Computed values

## unsupported 6-cation-layer (001) slab cleaved from ferroelectric o-ZrO2 (Pca21), bulk P ∥ c, 1 H2O/face taken up in a 27 Å² cell, P+ and P− faces as cut
one-shot HSE06 on r²SCAN+rVV10 orbitals and geometries results
remark: not checked against measurements; the film left that phase as it relaxed, and what it became depends on the search; sensitive to the arrangement of H; the k-mesh can miss a band edge
ionisation energy of the positively polarised face: 7.80 eV
ionization potential of the negatively polarized surface: 7.90 eV
Eea (positively polarised face): 2.35 eV
electron affinity E_vac − EC on the side with negative bound polarization charge: 2.45 eV
calculated VBM–CBM gap (counting any surface states): 5.5 eV

## slab model of the monoclinic HfO2 (001) surface (P21/c, free-standing, 6 cation layers), with 3 adsorbed H2O per face in a 26 Å² surface unit cell
HSE06 on r²SCAN+rVV10 geometries results
remark: this method missed its lab check; some molecules are loosely bound and turn easily; sensitive to the arrangement of H; the k-mesh can miss a band edge
ionization energy from the bulk VBM averaged over both surfaces: 7.75 eV

## vacuum-separated Hf0.5Zr0.5O2 (100) slab containing 8 cation planes and constructed from the tetragonal structure (space group P42/nmc), indexed using lattice parameters 3.6, 3.6 and 5.2 Å, Hf planes alternating with Zr planes, 3 O-to-NH exchange(s) per 37 Å² on each of the two surfaces
HSE06 on r²SCAN+rVV10 geometries results
remark: this method missed its lab check; it may have no barrier to the lower form; sensitive to the arrangement of H; only metastable; the k-mesh can miss a band edge
ionization energy from the bulk VBM averaged over both surfaces: 6.07 eV

## free-standing (10-10)-cut membrane of corundum-structured Al2O3 (R-3c) comprising 6 cationic layers, orientation given in the axes of a 4.8 × 4.8 × 13.0 Å cell, both faces clean
one-shot HSE06 on r²SCAN+rVV10 orbitals and geometries results
remark: this method missed its lab check; the k-mesh can miss a band edge
ionization energy from the bulk VBM averaged over both surfaces: 8.87 eV